Al7As4BSb4 (Pm) by PBEsol → near-Fermi-level density of states (DOS, window half-width ≈ 0.4 eV) 0.067 states/eV per atom, energy relative to the composition-weighted average of B2SbAs and Al2SbAs in their R3m forms 102.4 meV/atom
BiSbTe3 (P2/m), atomically thin sheet, number of layers: 1 by PBE+D3(BJ) → average nearest-neighbor distance 3.037 Å, z_max − z_min of the atomic positions 7.537 Å, length of lattice vector a 4.286 Å, unit-cell parameter b 7.449 Å